compound	space group	method	result
CrV<sub>3</sub>Se<sub>6</sub>	R3	DFT (r2SCAN)	ω<sub>p</sub> 0.79 eV; root mean square (RMS) electron velocity on the Fermi surface 0.84 ×10⁵ m/s; interconnect figure of merit ρλ 71.6 ×10⁻¹⁶ Ω m²; current spin polarization 95 %
Na<sub>2</sub>V(CO<sub>3</sub>)(SO<sub>4</sub>)	P2<sub>1</sub>/m	r2SCAN+U	Curie–Weiss temperature -7.2 K
BaAgZnGa<sub>2</sub>	I-4m2	DFT (r2SCAN)	magnitude of C<sub>Q</sub>(Ga) 8.86 MHz; max. NQR freq. (Ga) 4.46 MHz
Tb<sub>2</sub>BiO<sub>2</sub>	I4/mmm	DFT (r2SCAN)	ε<sub>2</sub>^inter(0.5 eV) 10; ε<sub>2</sub>^inter(0.75 eV) 2.1; ε<sub>2</sub>^inter(1 eV) 0.83; ε<sub>2</sub>^inter(1.25 eV) 0.38; ε<sub>2</sub>^inter(1.5 eV) 0.21; ε<sub>2</sub>^inter(2 eV) 0.14
GaGeS	R-3m	r2SCAN+rVV10	effective mass of electrons 0.17 m_e
Cu<sub>3</sub>(OH)<sub>2</sub>F<sub>4</sub>	P2<sub>1</sub>/c	DFT (r2SCAN)	enthalpy of formation -1.5 eV/atom
Y<sub>4</sub>Pd<sub>2</sub>InGe<sub>4</sub>	C2/m	DFT (r2SCAN)	palladium electric field gradient (V<sub>zz</sub>) 1.70 ×10²¹ V/m²; Pd-site field-gradient asymmetry parameter 0.25; magnitude of C<sub>Q</sub>(Pd) 27.2 MHz; max. NQR freq. (Pd) 8.05 MHz; indium electric field gradient (V<sub>zz</sub>) -6.71 ×10²¹ V/m²; In-site field-gradient asymmetry parameter 0.49
Y2GeTe4	C2/m	r2SCAN+rVV10	effective mass of electrons 0.38 m_e
BaPt3In4	R-3m	DFT (r2SCAN)	enthalpy of formation -0.6 eV/atom
K2Np3SnS8	R3m	r2SCAN+rVV10	effective mass of holes in the a–b plane 7.8 m_e; c-axis hole effective mass 6.0 m_e
CH<sub>8</sub>N<sub>3</sub>O<sub>3</sub>P	P2<sub>1</sub>	r2SCAN+rVV10	C44 14.9 GPa; C55 3.3 GPa; C66 11.0 GPa; C15 1.3 GPa; C25 0.4 GPa; C35 -1.9 GPa
cerium disilicide	I4<sub>1</sub>/amd	DFT (r2SCAN)	optical dielectric constant (real part, 633 nm) -1.8; ε<sub>2</sub> at 633 nm 20